Computed values

GeH2SI2 (Cmc21, No. 36) by r²SCAN+rVV10 -> Bader volume averaged over Ge sites 19.2 Å3, Bader volume averaged over H sites 7.0 Å3, Bader volume averaged over S sites 25.6 Å3, Bader volume averaged over I sites 52.0 Å3
InYRb2Cl6 (P21/c, No. 14) by r²SCAN+rVV10 -> hole effective mass along the b axis 1.6 mₑ, hole effective mass at 11 degrees from the direction perpendicular to the ab plane 1.6 mₑ, hole band mass in a direction inclined at 11° to [100] 1.7 mₑ